First-principles data

the reaction CH2CCH2* → CH2CCH* + H* on Mo(111) was studied in optB88-vdW//rev-vdW-DF2 (remark: the same calculation in rev-vdW-DF2 missed its lab check), where its activation barrier from the adsorbed reactant equals 0.44 eV and its energy of the transition state relative to the gas-phase reactant equals -2.11 eV.
the reaction CHC(CF3)O* → CC(CF3)O* + H* on Ru(0001) was studied in r2SCAN+rVV10//rev-vdW-DF2 (remark: the same calculation in rev-vdW-DF2 missed its lab check), where its activation barrier from the adsorbed reactant equals 0.46 eV.